DFT results

Q: What does r2SCAN meta-GGA give for Sn₈PtIr₃ in Pm-3m, cubic?
A: The lowest optical phonon at the zone centre (negative if imaginary) is 81.89 cm⁻¹.

Q: What does WC give for Cd₂Mg₂SSe₃ in P3m1, trigonal?
A: The hole mass (harmonic mean over directions) is 0.380 m_e.

Task: estimate the DFT (PBEsol) result for RuTiTe in F-43m, cubic (remark: without LO-TO splitting).
Answer: highest zone-center phonon 236 cm-1

Task: estimate the HSE06 hybrid DFT result for Al₅As₂P₃ in R3m, rhombohedral (-0.75% biaxial strain in the (0001) plane).
Answer: computed smallest direct gap 2.999 eV, energy relative to the unstrained cell 1.435 meV/atom and mean in-plane stress, positive in tension -1.443 GPa